Calculated properties

Compound, Symmetry, Functional, Remark, Result
ferroelectric orthorhombic HfO₂(110)/orthorhombic Gd₃NbO₇(100) stack, -, r²SCAN+rVV10 with HSE06 band edges, 4f levels left out, valence-band offset (HfO₂ minus Gd₃NbO₇) -0.767 eV; conduction-band offset (HfO₂ minus Gd₃NbO₇) 1.01 eV
"cubic RbI(110) on an orthorhombic Ba₂ZnSb₂(010) substrate, lattice match 2", -, r²SCAN+rVV10, -, W_sep 0.403 J m-2; minimum atom–atom distance between film and substrate 3.51 Å; interface dipole -0.251 eV
P-3m1 TiTe2(0001) on Fm-3m PbSe(111), -, r²SCAN+rVV10 with HSE06 band edges, this method failed a lab check: a barrier's change between two metals on one substrate, EF − Ev at the interface -0.208 eV
Pnma CaTiO3(010) on P63mc ZnO(11-20), -, r²SCAN+rVV10, -, W_sep 2.29 J m-2; minimum atom–atom distance between film and substrate 1.94 Å; interface dipole 0.0879 eV
cubic Ge(111) on a tetragonal LaOF(101) substrate, -, r²SCAN+rVV10, -, W_sep 1.25 J m-2; minimum atom–atom distance between film and substrate 1.85 Å; interface dipole 1.45 eV
SiY₂, Cmcm, DFT (r2SCAN), -, density 4.36 g/cm^3; energy above the convex hull of competing phases 80 meV atom⁻¹; cohesive energy (E_coh) 4.93 eV per atom; N(EF) 0.27 per eV per atom
K0.5Na0.5TaO3/Ba0.5Ca0.5TiO3 on BaTiO3(001), -, a dielectric-dependent hybrid + spin-orbit coupling, this method failed a lab check: barrier for electrons, conduction-band offset (Ba₀.₅Ca₀.₅TiO₃ minus K₀.₅Na₀.₅TaO₃) -0.196 eV
Al₂Hf₅N₃, R3̄m, DFT (r2SCAN), -, bulk modulus K 181 GPa
Pm-3m SrMg(100) on Pmn21 Cu2CdSiS4(010), -, r²SCAN+rVV10 with HSE06 band edges, this method failed a lab check: a barrier's change between two metals on one substrate, Ec − EF at the interface 0.369 eV; EF − Ev at the interface 1.99 eV
Al₂S₆Zn₃(101̄0), R3, DFT (r2SCAN), -, γ_surf 0.7 J m-2
Im-3m K(110) on Im-3 CoSb3(110), -, r²SCAN+rVV10 with HSE06 band edges, this method failed a lab check: a barrier's change between two metals on one substrate, Ec − EF at the interface 0.675 eV; EF − Ev at the interface 0.119 eV
cubic InP(110)/cubic CaTe(100) stack, -, r²SCAN+rVV10 with HSE06 band edges, -, valence-band offset (InP minus CaTe) -0.135 eV; conduction-band offset (InP minus CaTe) -0.777 eV
P63/mmc V2AlC(0001) on Pm-3m LaSn3(111), -, r²SCAN+rVV10, -, W_sep 3.02 J m-2; minimum atom–atom distance between film and substrate 2.64 Å; junction contact potential 1.14 eV
"InAs/In₀.₄₃₇₅Al₀.₃₇₅Ga₀.₁₈₇₅As heterostructure, strained to InP (001)", -, HSE06 + spin-orbit coupling, -, conduction-band offset (In₀.₄₃₇₅Al₀.₃₇₅Ga₀.₁₈₇₅As minus InAs) 0.558 eV; valence-band offset (InAs minus In₀.₄₃₇₅Al₀.₃₇₅Ga₀.₁₈₇₅As) 0.323 eV; calculated band gap of InAs 0.319 eV; calculated band gap of In₀.₄₃₇₅Al₀.₃₇₅Ga₀.₁₈₇₅As 1.20 eV
CuNbTe₂, P2₁/m, DFT (r2SCAN), -, bulk modulus K 70 GPa
"fcc Au(111) on a rhombohedral AlF₃(0001) substrate, lattice match 4", -, r²SCAN+rVV10, this method failed a lab check: work of separation, W_sep 0.211 J m-2